| Crystal | Space group | Functional | Remark | Result |
|---|---|---|---|---|
| YGaO₃ | #155 | r2SCAN+D3(BJ)-ATM | doubtful | hole conductivity effective mass (directional harmonic mean) 2.013 m_e |
| InBiTe₂ | #12 | HSE06 | doubtful: the gap is so narrow that the bands may be inverted | hole conductivity effective mass (directional harmonic mean) 0.393 m_e |
| LiAuO2 | Cmcm | PBEsol+D3(BJ) | doubtful | hole conductivity effective mass (directional harmonic mean) 1.689 m_e |
| Na2CdI4 | Cmmm | r2SCAN | doubtful | hole conductivity effective mass (directional harmonic mean) 1.079 m_e |
| Li₃H₂F | #164 | TASK | doubtful | hole conductivity effective mass (directional harmonic mean) 1.112 m_e |
| ScYAl₂N₄ | #10 | r2SCAN | - | hole conductivity effective mass (directional harmonic mean) 0.472 m_e |
| AgCdAlTe₃ | #8 | r2SCAN+rVV10 | doubtful | hole conductivity effective mass (directional harmonic mean) 0.623 m_e |
| Ga4BAs5 | I-4m2 | r2SCAN | - | hole conductivity effective mass (directional harmonic mean) 0.140 m_e |
| SbOCl₂Br | #12 | HSE06+D3(BJ) | doubtful | hole conductivity effective mass (directional harmonic mean) 1.969 m_e |
| ZnCdAl2As2O2 | P21 | PBEsol | - | hole conductivity effective mass (directional harmonic mean) 0.607 m_e; Hill-averaged shear modulus GH 26.25 GPa; Young's modulus (Voigt–Reuss–Hill average) 70.94 GPa; highest Γ-point phonon frequency of the simulation cell 654.5 cm-1; energy relative to the composition-weighted average of ZnAlAsO and CdAlAsO in their Pca21 forms -2.031 meV/atom; VRH Poisson's ratio 0.351 |
| Sn₂ZnO₂Cl₂ | #12 | LDA | - | hole conductivity effective mass (directional harmonic mean) 0.831 m_e |
| MoW₃O₈ | #221 | HSE06 | doubtful | hole conductivity effective mass (directional harmonic mean) 0.920 m_e |
| YGaSe2 | Pm | mBEEF | - | hole conductivity effective mass (directional harmonic mean) 0.117 m_e |
| Mg₄SnSiO₈ | #82 | r2SCAN | doubtful | hole conductivity effective mass (directional harmonic mean) 3.571 m_e |
| Mg2V2O7 | C2/m | SCAN+rVV10 | - | hole conductivity effective mass (directional harmonic mean) 2.042 m_e |
| AgCd2GaSe4 | I-42m | r2SCAN | - | hole conductivity effective mass (directional harmonic mean) 0.273 m_e; Hill-averaged shear modulus GH 16.74 GPa; Young's modulus (Voigt–Reuss–Hill average) 45.58 GPa; elastic stiffness coefficient c11 69.72 GPa; elastic stiffness coefficient c12 48.28 GPa |
| NaPbIrH6 | P3m1 | PBEsol | - | hole conductivity effective mass (directional harmonic mean) 1.018 m_e; elastic stiffness coefficient c11 62.30 GPa; elastic stiffness coefficient c12 19.38 GPa; elastic stiffness coefficient c13 7.11 GPa; elastic stiffness coefficient c33 19.01 GPa |
| Rb2SrPb2Se4 | C2/m | PBEsol | - | hole conductivity effective mass (directional harmonic mean) 0.944 m_e; Hill-averaged shear modulus GH 9.22 GPa; Young's modulus (Voigt–Reuss–Hill average) 23.87 GPa; VRH Poisson's ratio 0.295; longitudinal sound speed in the polycrystalline material 2.414 km s⁻¹ |
| vacancy-ordered double perovskite Rb2TeBr6 | Fm-3m | rSCAN | - | hole conductivity effective mass (directional harmonic mean) 1.545 m_e |
| Sc₂YAlO₆ | #148 | r2SCAN | doubtful | hole conductivity effective mass (directional harmonic mean) 1.503 m_e |
| pseudocubic Si₃P₄ | #215 | LDA | doubtful: the gap is so narrow that the bands may be inverted | hole conductivity effective mass (directional harmonic mean) 0.292 m_e |
| Sr₄PbTe₃Se₂ | #8 | rev-vdW-DF2 | - | hole conductivity effective mass (directional harmonic mean) 0.248 m_e |
| In₂Al₂PSb₃ | #25 | r2SCAN+D4 | - | hole conductivity effective mass (directional harmonic mean) 0.315 m_e |
| K₂HgTe | #225 | LDA | - | hole conductivity effective mass (directional harmonic mean) 0.549 m_e |